Computed values

Calculations on gaseous LaCl3(PMe3) (name: trichloro(trimethylphosphine)lanthanum) with binary-encounter-Bethe (BEB) theory on G0W0 levels//ωB97X-D3(BJ) (remark: not checked against measurements) yield a total ionization cross section at an incident electron energy of 10 eV of 0.0155 Å², a total ionization cross section at an incident electron energy of 12 eV of 1.36 Å², a total ionization cross section at an incident electron energy of 15 eV of 5.56 Å², a total ionization cross section at an incident electron energy of 20 eV of 12.6 Å², a total ionization cross section at an incident electron energy of 30 eV of 21.9 Å² and a total ionization cross section at an incident electron energy of 50 eV of 28.8 Å².

With HSE, we obtain for a Sr atom occupying a Hf lattice site (Sr_Hf) in monoclinic HfO2 (charge -1, spin 1/2, about C1 symmetry, nucleus: Hf with 7 O at 2.03 to 2.28 Å, 3.89 Å from the atom with the most spin) (remark: this charge is never the stable one; the isotropic part lacks core polarization) a principal component of A(¹⁷⁷Hf) with the smallest absolute value of 3.90 MHz, an intermediate-magnitude principal value of the ¹⁷⁷Hf hyperfine tensor of 4.03 MHz and a ¹⁷⁷Hf principal hyperfine coupling constant (largest in magnitude) of 13.8 MHz.

With HSE, we obtain for a complex of a Li atom occupying an Al lattice site and a S atom occupying a N lattice site (Li_Al–S_N) in wurtzite AlN (space group P6_3mc) (charge 0, spin 1/2, about Cs symmetry, nucleus: N with 4 Al at 1.89 to 1.90 Å, 2.87 Å from the atom with the most spin, mean of 2 alike) an isotropic ¹⁴N hfcc of 4.04 MHz, a dipolar hyperfine coupling T of ¹⁴N (A∥ = A_iso + 2T) of 2.81 MHz, a ¹⁴N NQCC of 0.25 MHz, an asymmetry of the EFG tensor of 0.33, an atomic spin population (Voronoi partitioning) of 0.049 electrons and a s-orbital spin population in the atom's PAW sphere of 0.002 electrons.

With rev-vdW-DF2, we obtain for gaseous Fe(hfac)2(thf)2 (from the crystal with space group Pna21, 8 formula units per primitive cell) an electric dipole moment of 1.29 D and a d_avg(Fe–O) of 2.052 angstrom.